Simulation summary

| Crystal | Space group | Case | Theory | Remark | Result | experiment |
|---|---|---|---|---|---|---|
| O3 Sn1 Zn1 | R32, #155 | neutral Zn_i defect, 40-atom host supercell, chemical potentials taken from the elemental phases | PET-OMat-S (machine-learned potential) | - | formation energy 2.52 eV | - |
| Bi1 In1 Sn1(100) surface | I4mm, #107 | thickness t = 9.0 Å | HSE | - | work function 4.03 eV | - |
| Al3 Cu1 Ga2 Y3(10-10) surface | P-62m, #189 | thickness t = 6.0 Å | r2SCAN+rVV10 | - | work function 3.39 eV | - |
| MoCuAl2 | Cmmm | neutral Mo-on-Cu antisite, 32-atom cell | r2SCAN+rVV10 | - | density of states within about 0.4 eV of the Fermi level 0.435 states/eV per atom | - |
| V3C2 | Cmcm | - | GGA-PBEsol | - | volume 9.6 Å³/atom | - |
| Be1 Cu1 S2 | P-4m2, #115 | - | GAM | doubtful: the cell and its end members may not have kept one structure | energy of mixing from BeS and CuS in the F-43m structure 53.27 meV/atom | - |
| Ga3 In3 S1 Se5 | Cm, #8 | nanosheet, number of layers: 1 | rVV10 | - | cleavage energy 0.32 J/m2 | - |
| KLi2LuSb2 | P-3m1 | Hf substituting for Lu, 1 in 4 | optB88-vdW | doubtful: the moment doesn't fit the electron count, so bands are partly filled on this k-mesh | net spin moment of the cell 0.890 μB; largest spin moment on one atom 0.346 μB | - |
| Cr2 Mn1 V1(110) surface | F-43m, #216 | thickness t = 10.0 Å | rMS-RPBEl | doubtful: the run may have ended in a false, metastable or unconverged electronic or spin state | density of states within about 0.2 eV of the Fermi level 0.732 states/eV per atom; spin polarisation near the Fermi level 20.24 %; largest spin moment on one atom 3.692 μB | - |
| Mo2 S1 Te3 | C2/m, #12 | - | r2SCAN+rVV10 | - | volume 24.0 Å³/atom | - |
| Al1 In1 S2 | C2, #5 | - | mBEEF | doubtful | electron effective mass 0.48 m_e | - |
| Fe2 Ni1 Pt1(100) surface | I-4m2, #119 | thickness t = 5.5 Å | HSE | doubtful: it includes the strain energy of another functional's geometry | surface energy 1.90 J/m2 | - |
| Al4 Ni3 Ru1 | P4/mmm, #123 | - | N12 | - | density of states within about 0.2 eV of the Fermi level 0.484 states/eV per atom | - |
| Br4 Pd1 Tl2 | P4/mmm, #123 | neutral V_Pd defect, 28-atom host supercell, chemical potentials taken from the elemental phases | r²SCAN | - | formation energy 2.61 eV | - |
| hexagonal InGaO3 | - | - | evGW0@r2SCAN | - | computed widest gap near the Fermi level 3.524 eV; computed gap between filled and empty levels 3.524 eV | InGaO3 (β-Ga2O3 type, C2/m): band gap 3.3 eV (approximate) |
| B3 Co1 Fe1 Ni1 | Pm, #6 | - | GGA-PBEsol | - | density of states within about 0.4 eV of the Fermi level 0.494 states/eV per atom; spin polarisation near the Fermi level -3.80 %; largest spin moment on one atom 0.820 μB | - |